With r2SCAN on r2SCAN+rVV10 geometries, we obtain for 2H-WSe2:Sb (P63/mmc, [Sb] = 6.7×10²⁰ cm⁻³, 2.08% of Se sites) (bulk layered compound, periodic impurities in the neutral charge state, lattice vectors from r2SCAN+rVV10 before doping, SOC off) (remark: not checked against measurements) an energy of the conduction valley at 0.25 of the way from K to H relative to the band edge in the undoped host of 0.255 eV, a change on doping of the conduction-band valley energy at 0.25 from K to H relative to EC of 0.018 eV, an energy depth of the K valence valley under the valence band edge, undoped host of 0.225 eV and a change on doping of the energy by which the K valence valley sits below EV of -0.091 eV.
With r2SCAN on r2SCAN+rVV10 geometries, we obtain for 2H-WSe2:Cl (P63/mmc, [Cl] = 6.7×10²⁰ cm⁻³, 2.08% of Se sites) (bulk layered compound, periodic impurities in the neutral charge state, lattice vectors from r2SCAN+rVV10 before doping, SOC off) (remark: not checked against measurements) an energy of the conduction valley at 0.25 of the way from K to H relative to the band edge in the undoped host of 0.255 eV, a change on doping of the conduction-band valley energy at 0.25 from K to H relative to EC of 0.053 eV, an energy depth of the K valence valley under the valence band edge, undoped host of 0.225 eV and a change on doping of the energy by which the K valence valley sits below EV of -0.001 eV.